Within PBEsol, the (001) surface of Pb2SO4F2 in C2/c (4.1 Å thick layer) is found to have an electron affinity of 1.88 eV.

Within HSE06, the (11-20) surface of KCuTe in P63/mmc (6.6 Å thick layer) is found to have an electron affinity of 2.26 eV.

The (100) surface of Ag2Al2SSe3 in C2 (16.3 Å thick layer) was studied in SCAN, where its electron affinity equals 4.56 eV.

Within r2SCAN, the (010) surface of CsSnF2Br in Cm (3.6 Å thick layer) is found to have an electron affinity of 2.20 eV.

Within LDA, the (100) surface of Cs2SnCl4Br2 in I4/mmm (7.5 Å film) is found to have an electron affinity of 4.58 eV.

The (10-10) surface of PbSnSSe in R-3m (6.0 Å film) was studied in PBEsol, where its electron affinity equals 4.18 eV.

Within HSE06@PBE, a two-dimensional crystal of Sb2S3 (antimony sulfide) is found to have an electron affinity of 3.95 eV.

Within HSE06, the (101) surface of GeSi4 in I41/amd (11.5 Å film, hydrogen-capped) is found to have an electron affinity of 3.35 eV.

The (100) surface of Pb4SnSe2Te3 in I4mm (8.9 Å thick layer) was studied in PBEsol, where its electron affinity equals 4.09 eV.

A two-dimensional crystal of CoC4N2H4Cl2 in Cmmm (thickness 1 layer) was studied in r2SCAN+rVV10, where its electron affinity equals 4.36 eV.

The (100) surface of In5AsSb4 in I-4 (5.1 Å thick layer) was studied in r2SCAN, where its electron affinity equals 4.26 eV.

Within HSE06, the (001) surface of SiGe in P4122 (d_slab = 6.9 Å, hydrogen termination) is found to have an electron affinity of 3.24 eV.

Within LDA+U, a two-dimensional crystal of NpSeO5 is found to have an electron affinity of 4.65 eV.

The (010) surface of CoPS in P21/c (5.3 Å film) was studied in r2SCAN, where its electron affinity equals 4.82 eV.

Within LDA, the (11-20) surface of SrPb2Te3 in P-3m1 (11.5 Å thick layer) is found to have an electron affinity of 3.84 eV.

Within r2SCAN, As-site Te (Te_As) in a sheet of AsP3 (substituted fraction x = 1/12) (remark: doubtful) is found to have an electron affinity of 4.33 eV.

The (100) surface of VAlO3 in P21/m (9.8 Å thick layer) was studied in HSE06 (remark: not the ground state), where its electron affinity equals 3.55 eV.

The (10-10) surface of Sr2CdO3 in P-3m1 (9.2 Å thick layer) was studied in SCAN+rVV10, where its electron affinity equals 2.38 eV.

Within LDA, the (110) surface of Cu2ZrS3 in C2/m (10.9 Å film) is found to have an electron affinity of 4.82 eV.

A sheet of PtS2Cl2 in C2/m (1 layer) was studied in TASK, where its electron affinity equals 6.24 eV.

The (0001) surface of Na3Bi (sodium bismuthide) in P-3c1 (14.4 Å thick layer) was studied in r2SCAN, where its electron affinity equals 2.44 eV.

Within HSE06, the (100) surface of Na4TlI5 in Immm (9.1 Å thick layer) is found to have an electron affinity of 1.96 eV.

The (001) surface of Tl2TeCl2Br4 in C2/m (12.1 Å thick layer) was studied in PBEsol, where its electron affinity equals 4.29 eV.

A sheet of WMo2Se6 in Cm (1 layer) was studied in rev-vdW-DF2, where its electron affinity equals 3.95 eV.

The (11-20) surface of Zr3N4 (zirconium(IV) nitride) in R-3m (6.8 Å thick layer) was studied in HSE06, where its electron affinity equals 2.04 eV.

The (101) surface of CaWO4 in I41/a (9.5 Å film) was studied in PBEsol, where its electron affinity equals 1.90 eV.

Within HISS+SOC, the (010) surface of Sr2Cu2HfSe5 in C2/m (8.0 Å thick layer) is found to have an electron affinity of 2.88 eV.

Within PBEsol, the (11-20) surface of LaAgSeTe in R-3m (11.8 Å thick layer) is found to have an electron affinity of 2.98 eV.

Within HSE06, the (11-20) surface of La2LuScO6 in P-6m2 (3.8 Å thick layer) is found to have an electron affinity of 1.59 eV.

Within HSE06, the (11-20) surface of Mg2Zn3S2Te3 in R3m (8.4 Å thick layer) is found to have an electron affinity of 3.16 eV.

The (010) surface of BeZn3SeTe3 in Cm (8.3 Å film) was studied in HISS, where its electron affinity equals 2.94 eV.

Within PBEsol, the (11-20) surface of Cd4HgSe5 in R3m (4.3 Å thick layer) is found to have an electron affinity of 3.93 eV.